Calculated properties

When a Fe-for-Ga substitution (Fe_Ga) in wurtzite GaN (defect density 1e20 cm-3, +1 charge state, 4 unpaired spins, 300 K, BTE-RTA, electron-phonon scattering not included) is calculated with PBEsol (partly with r2SCAN force constants) + T-matrix and Boltzmann transport (remark: the same calculation in r2SCAN missed its lab check on dopants that give free carriers; the defect's scattering is probably a little low; leaves out scattering by the defect's spin or reorientation; from a small supercell, whose images affect the defect strongly; sensitive to a small gap between the defect's levels), the frequency below which phonons contribute 50% of κ_L is 2.2 THz and the phonon mean free path Λ corresponding to a normalized cumulative thermal conductivity of 50% is 460 nm.

We ran PBEsol (partly with r2SCAN force constants) + T-matrix and Boltzmann transport on a Mo substitutional (Mo_Si) in diamond cubic Si (space group Fd-3m) (charge state 0, 2 unpaired spins, defect concentration 1e20 cm⁻³, at 300 K in the relaxation time approximation) (remark: the same calculation in r2SCAN missed its lab check; leaves out scattering by the defect's spin or reorientation; from a small supercell, whose images affect the defect strongly) and found that its frequency below which phonons contribute 50% of κ_L is 1.4 THz and its phonon mean free path Λ corresponding to a normalized cumulative thermal conductivity of 50% is 1000 nm.

When a Pd-for-Al substitution (Pd_Al) in w-AlN (charge state 0, 3 unpaired spins, defect concentration 1e20 cm⁻³, at 300 K in the relaxation time approximation) is calculated with PBEsol (partly with r2SCAN force constants) + T-matrix and Boltzmann transport (remark: the same calculation in r2SCAN missed its lab check; leaves out scattering by the defect's spin or reorientation), the frequency below which phonons contribute 50% of κ_L is 6.0 THz and the phonon mean free path Λ corresponding to a normalized cumulative thermal conductivity of 50% is 66 nm.

We ran r2SCAN + T-matrix and Boltzmann transport on Ca on In's site in zinc-blende InAs (space group F-43m) (charge -1, no free-carrier scattering, 1e20 defects/cm³, 300 K, relaxation-time approximation) (remark: this method missed its lab check on dopants that give free carriers; the defect's scattering is probably a little low; the host's gap nearly or wholly closes in this functional) and found that its frequency below which phonons contribute 50% of κ_L is 0.86 THz and its phonon mean free path Λ corresponding to a normalized cumulative thermal conductivity of 50% is 230 nm.

When a Cd-for-In substitution (Cd_In) in zinc-blende InP (BTE-RTA, T = 300 K, q = -1, n_def = 1e20 cm⁻³, carrier-phonon scattering not included) is calculated with PBEsol (partly with r2SCAN force constants) + T-matrix and Boltzmann transport (remark: the same calculation in r2SCAN missed its lab check on dopants that give free carriers; the defect's scattering is probably a little low), the frequency below which phonons contribute 50% of κ_L is 1.3 THz and the phonon mean free path Λ corresponding to a normalized cumulative thermal conductivity of 50% is 520 nm.

When a Co-for-B substitution (Co_B) in cubic BAs (space group F-43m) (defect density 1e20 cm-3, -1 charge state, 3 unpaired spins, 300 K, BTE-RTA, electron-phonon scattering not included) is calculated with r2SCAN + T-matrix and Boltzmann transport (remark: this method missed its lab check on dopants that give free carriers; leaves out scattering by the defect's spin or reorientation), the frequency below which phonons contribute 50% of κ_L is 3.4 THz and the phonon mean free path Λ corresponding to a normalized cumulative thermal conductivity of 50% is 220 nm.

When an interstitial Fe atom (Feᵢ) in c-In₂O₃ (defect density 1e20 cm-3, +2 charge state, 4 unpaired spins, 300 K, BTE-RTA, electron-phonon scattering not included) is calculated with HSE06 (partly with r2SCAN force constants) + T-matrix and Boltzmann transport (remark: the same calculation in r2SCAN missed its lab check on dopants that give free carriers; the defect's scattering is probably a little low; leaves out scattering by the defect's spin or reorientation; may not be converged in the phonon mesh; rough, as an atom is too loosely held to be harmonic; rough, as it relaxed to another structure than r2SCAN's; that move may be an artifact of one k-point), the frequency below which phonons contribute 50% of κ_L is 1.3 THz and the phonon mean free path Λ corresponding to a normalized cumulative thermal conductivity of 50% is 55 nm.

We ran PBEsol (partly with r2SCAN force constants) + T-matrix and Boltzmann transport on a Fe-for-C substitution (Fe_C) in 4H-SiC (space group P6₃mc) (4H host, 1×10²⁰ cm⁻³ of uncharged defects, Fe shifted off the k-type C site, akin to an interstitial next to a vacancy, RTA solution at T = 300 K) (remark: the same calculation in r2SCAN missed its lab check; from a small supercell, whose images affect the defect strongly) and found that its frequency below which phonons contribute 50% of κ_L is 2.3 THz and its phonon mean free path Λ corresponding to a normalized cumulative thermal conductivity of 50% is 1600 nm.